DFT results

Formula & Symmetry & Case & Theory & Remark & Result \\
\hline
the gas-phase reaction SiH3(NMe2) → SiH2 + HNMe2 & - & - & PBE0-D3(BJ) & - & absolute wavenumber of the transition state's imaginary normal mode 1540 cm^-1; d(Si-H) of the breaking bond in the transition state 1.606 angstrom; d(Si-N) of the breaking bond in the transition state 1.879 angstrom; TS N-H bond distance (bond being made) 1.404 angstrom \\
reaction SiO* → O* + Si* on Si-terminated Mo$_{3}$Si(110) & - & - & r²SCAN+rVV10//rev-vdW-DF2 & not checked against measurements & ΔE$_{rxn}$ (species adsorbed separately) 0.24 eV \\
amorphous indium gallium zinc oxide with an atomic ratio of In:Ga:Zn = 1:1:4 & - & Zn atom (bonded to 4 O; to 5 O without the defect; 2.56 Å from the defect) at an O vacancy holding one H (charge -1; as H on metal; the missing O was bonded to 1 Ga and 3 Zn; nearest metals Ga at 1.7 Å, Zn at 2.0 Å, Zn at 2.5 Å, Zn at 2.6 Å and Zn at 3.3 Å) & HSE06 on r²SCAN geometries & such values missed their lab check; a learned potential made the glass; it may ionize in a larger cell; metals trap two of the electrons, and in HSE06 such forms are almost never as stable as charge +1; includes a lasting rearrangement of the glass & ⁶⁷Zn quadrupole coupling constant (C_Q) 27.9 MHz \\
5-atom Ta nucleus on a Cu(111) substrate & - & lowest-energy structure found, unreacted with the surface & RPBE & the same calculation in r2SCAN+rVV10 missed its lab check & energy gain per atom on clustering of isolated adatoms (positive if clustering is favorable) 2.31 eV; dissociation energy for loss of one atom as an isolated adatom 3.04 eV; energy per atom relative to the bulk metal 1.84 eV; binding energy per atom relative to free atoms (positive = bound) 5.64 eV \\
amorphous InGaZnO4 & - & O atom (bonded to 2 In and 2 Ga; 3.98 Å from the defect) at interstitial H (charge -1; as H on metal; nearest metals Ga at 1.6 Å, In at 2.1 Å, In at 2.7 Å, Zn at 3.3 Å and In at 3.4 Å) & r²SCAN & such values missed their lab check; a learned potential made the glass; usually not the lowest form at this charge & ¹⁷O C_Q 2.40 MHz; EFG asymmetry parameter η 0.42 \\
hydrolysis of the Ge-Ge bond in Ge(OH)$_{3}$-GeH$_{3}$ (a cluster model of germanium) in aqueous solution & - & alt. to lowest path found, direct mechanism with no adduct intermediate, pure H₂O, 3 additional explicit H₂O & ωB97M-V/SMD//B3LYP-D4 & this method missed its lab check; ωB97M-V's barriers for Ge and SiGe are far above those from measured etch rates & effective activation Gibbs energy at 25 °C (maximum rise above the lowest preceding minimum, reactants included) 160.3 kJ mol⁻¹ \\
4H-SiC & P63mc & Mg on Si's site next to a vacancy of C, on the hexagonal site of C and the quasi-cubic site of Si, net spin 0 μB at charge 0 and 1 μB at charge -1 & DD-r²SCAN & - & offset ΔQ of the potential energy curve minima for charge states 0 and -1 1.38 amu^½ Å; largest shift in atomic position between the relaxed 0 and -1 charge states 0.14 angstrom \\
m-ZrO$_{2}$ ($\bar{1}$11) slab in vacuum (P21/c, 6 cation layers) & - & Zr-site Sr doping in the outermost metal layer, 1 Sr and 1 vacant O site per 44 Å² of film, uncapped & r²SCAN+rVV10 & not checked against measurements & average effective coordination number of Sr 5.0; average bond length around strontium 2.436 angstrom; ⟨q$_{Bader}$⟩ of Sr 1.64 e; closest Sr-to-O-vacancy distance 1.95 angstrom; average change in bond vectors far from the dopants 0.00 angstrom \\
clean Si(001)-2×1, strained by −3.0% in its plane & - & reaction As (adatom) + Si (top layer) → As (top layer) + Si (adatom) (incorporation of an adatom), 2.22 nm² cell & RPBE//r²SCAN+rVV10 & not checked against measurements & reaction energy for incorporation (negative = exothermic) -0.39 eV \\
clean Ru(0001) & - & Si atom (in C5H16NSi2; bonded to N and 2 C, and to Ru of the surface) of reacted SiMe3(NHSiMe3) (split into C5H16NSi2 (on Ru) and CH3 (on Ru)), adsorption density 0.99 nm⁻² & RPBE ΔSCF on r²SCAN+rVV10 geometries & its lab check passed, but had no case like this; other products may be lower & Si 2p3/2 BE (vs. E$_{F}$, one-point calibration to experiment) 100.13 eV \\
adlayer of NiCp on Ni/Si-terminated NiSi(010) (axes b < a < c) & - & in-plane cell area 1.16 nm² & optB88-vdW//rev-vdW-DF2 & not checked against measurements & average formation energy per adsorbate with respect to solid Ni, CH$_{4}$ gas and H$_{2}$ gas, 0.9 adsorbates/nm² 4.13 eV; average formation energy per adsorbate with respect to solid Ni, CH$_{4}$ gas and H$_{2}$ gas, 1.7 adsorbates/nm² 4.25 eV; average formation energy per adsorbate with respect to solid Ni, CH$_{4}$ gas and H$_{2}$ gas, 2.6 adsorbates/nm² 4.32 eV \\
bare TiN(100) & - & reaction Mo(MeCp)(CO)2(NO) → O* + C8H7MoNO2* (Mo(MeCp)(CO)2(NO) = dicarbonyl(methylcyclopentadienyl)(nitrosyl)molybdenum) at a full inhibitor layer of butanethiol (bound by BuSH → C4H9S* + ½ H2; 5.6 per nm²), less one molecule per cell,, 1.78 nm² cell, gas at 10 Pa & transition-state theory on optB88-vdW//r²SCAN+rVV10 & not checked against measurements; an unconfirmed saddle; the reference layer relaxed to a lower form; with estimated vibrations & Arrhenius activation energy for reaction from the adsorbed state (250 °C) 1.92 eV; base-10 logarithm of the unimolecular rate constant from the adsorbed state in s⁻¹ at 250 °C -8.0; log10(k$_{rev}$/s⁻¹) at 250 °C 0.5; log10 of the forward turnover frequency in s⁻¹ at 250 °C, neglecting the reverse reaction -15.6 \\
interstitial H near the interface of nitrided SiO2 on 4H-SiC(11-20) & - & 3.8 Å into the 4H-SiC from interface 2, bonded to 1 C + 1 Si at charge +1, bonded to 3 Si at charge -1 & HSE06 & one site in one model; a metastable level; this method missed its lab check & trap energy E$_{T}$ − E$_{V}$ for the +1/0 transition, with E$_{V}$ of 4H-SiC 2.45 eV; +1/0 transition level below the CBM of 4H-SiC 0.68 eV; +1/0 CTL referenced to the VBM of amorphous SiO$_{2}$ 5.05 eV; thermodynamic transition level (+1/0), energy below the conduction band minimum of amorphous SiO$_{2}$ 2.43 eV; trap energy E$_{T}$ − E$_{V}$ for the 0/-1 transition, with E$_{V}$ of 4H-SiC 1.17 eV; 0/-1 transition level below the CBM of 4H-SiC 1.97 eV \\
unsupported ultrathin film of rutile-phase TiO$_{2}$ (P42/mnm) consisting of 6 cation planes parallel to (101) & - & 2 by 1 cell, each surface having taken up 1 H$_{2}$O for every 50 Å² & one-shot HSE06 on r²SCAN+rVV10 orbitals and geometries & not checked against measurements; sensitive to the arrangement of H; one-shot gaps come out too wide in this compound; the k-mesh can miss a band edge & E$_{ea}$ relative to the bulk conduction-band edge (mean of both sides) 3.31 eV \\
W(CO)6 adsorbed on amorphous Al2O3 with 7.2 OH per nm² & - & coverage 0.90 per nm², intact & r²SCAN+rVV10 & one small patch, and a learned potential made the glass; the surface is metastable, as it has a lower form; a bond of the surface opens & Q$_{Bader}$(adsorbate), net -0.04 e; adsorption-induced vacuum level shift 0.10 eV \\
perovskite SrHfO3 with 4 Ca for Sr in 8 formula units & - & one quasi-random cell, stress-free, space group Pm, pseudocubic axes a ≤ b ≤ c, single domain at 0 K and fixed strain & r²SCAN+rVV10 with PBEsol's Born charges and ε∞ & not checked against measurements; the perovskite cell's tilts and polarity may come from its cation order & effective k value along a over ±1 MV/cm 32.1; change in a-axis polarization from 0 to 1 MV/cm 2.75 μC cm⁻²; stored energy density at 1 MV/cm along a 1.37 J/cm³ \\
zinc oxide ZnO & - & N interstitial, charge +1, spin 1, about Cs symmetry, nucleus: Zn with 3 O at 1.92 to 1.93 Å and 1 N at 2.07 Å, 2.07 Å from the atom with the most spin, mean of 2 alike & DD-PBE0 on HSE06 geometries & the isotropic part lacks core polarization & isotropic part of the zinc-67 hyperfine coupling 2.23 MHz; ⁶⁷Zn dipolar hyperfine coupling T (A∥ = a$_{iso}$ + 2T) 3.67 MHz \\
gallium nitride GaN & - & H interstitial neighboring an As-for-N substitution, charge +1, Cs symmetry, local vibrational mode: the 4th highest of 4, mostly of atoms other than the defect's H, in a phonon gap & r²SCAN & its lab check passed, but had no case like this & harmonic frequency shift on replacing the defect's hydrogen with deuterium -10.2 cm^-1; harmonic H/D frequency ratio with the defect's H replaced by D 1.026; change in harmonic vibrational frequency upon ¹⁵N labeling of one ¹⁴N located 1.03 Å from the H of the defect -8.6 cm^-1 \\
In$_{4}$AsP$_{3}$ & P$\bar{4}$3m, cubic & Ge-for-P substitution, ordered alloy, chemical potentials referenced to the elemental phases & rev-vdW-DF2 with HSE06 band edges & not checked against measurements & ΔH$_{f}$ (E$_{F}$ = E$_{VBM}$ + E$_{g}$/2) 1.30 eV; ground-state defect charge for E$_{F}$ − E$_{V}$ = E$_{g}$/2 -1 e \\
B$_{2}$H$_{6}$ on clean Rh(111) & - & coverage 1.01 per nm², reacted: split into B2H5 (on Rh) and H (on Rh), 2 B-H bonds opened & r²SCAN+rVV10 & - & adsorption energy contribution from nonlocal vdW correlation -0.41 eV \\
rhodium silicide RhSi & Pnma, orthorhombic & randomly distributed Si vacancies, concentration 12% on the silicon sublattice, 6.0 per 100 sites overall, frozen ions, orientationally averaged & r²SCAN + Kubo-Greenwood on PBEsol geometries & not checked against measurements; the host has few or slow carriers, so it may be off severalfold; a cell changed shape, which a film might not allow & ρ$_{res}$ 194 μΩ cm; residual electrical resistivity normalized by defect concentration 32 μΩ cm per % of sites \\
wurtzite AlN doped with 50% Y on the cation sites & - & 0 GPa, Al$_{24}$Y$_{24}$N$_{48}$ quasirandom supercell, single configuration & r²SCAN & - & c-axis longitudinal acoustic velocity with piezoelectric stiffening 7.11 km s⁻¹ \\
rock salt-type AlN:Lu (33.3% of cations) & - & 0 GPa, Al$_{32}$Lu$_{16}$N$_{48}$ quasirandom supercell, single configuration & PBEsol & not checked against measurements & lattice constant a 4.330 angstrom \\
CoSi2 & Fm-3m & 0.2 at.% excess Si & RPBE + transition-state theory with r²SCAN vibrations & the same calculation in r2SCAN missed its lab check on diffusion in compounds; the vibrations may not be converged with the k-points; a lower path may exist & log₁₀ of the Co diffusivity for net mass transport (not the tracer diffusivity) in cm²/s at 100 °C -34.7; log₁₀ of the Co diffusivity for net mass transport (not the tracer diffusivity) in cm²/s at 300 °C -23.8; log₁₀ of the Co diffusivity for net mass transport (not the tracer diffusivity) in cm²/s at 400 °C -20.8 \\